Computed values

Formula	Space group	Case	Functional	Result
orthorhombic Sc2SiSe	Cmcm	(001) surface, 3.7 Å film	r2SCAN meta-GGA	average nearest-neighbour interatomic distance 2.589 Å; z_max − z_min of the slab's atomic positions 2.593 Å; separation of the closest pair of atoms 2.446 Å
orthorhombic PbSnTe2	Amm2	two-dimensional crystal, 3 layers	r2SCAN+rVV10	average nearest-neighbour interatomic distance 2.952 Å; thickness between the outermost atoms 15.68 Å; mean interlayer distance 6.320 Å